Q: What does HSE give for intermetallic MgBi₂ (C2/m)?
A: The electronic density of states near the Fermi level (within about 0.2 eV) is 0.347 states/eV per atom.